First-principles data

Crystal, Symmetry, Method, Mean atomic volume [Å³/atom]
cubic Ba26 Mg1 O27, Fm-3m, r²SCAN0, 20.6